DFT results

We ran DFT-PBE on Pb4Sn2P2O13 [Imm2] (on the lattice of Pb4Sn2Sb2O13) and found that its calculated band gap is 0.52 eV. When AgAlAs2P2 [C2] (at 1.5 GPa) is calculated with WC, the calculated band gap is 0.86 eV.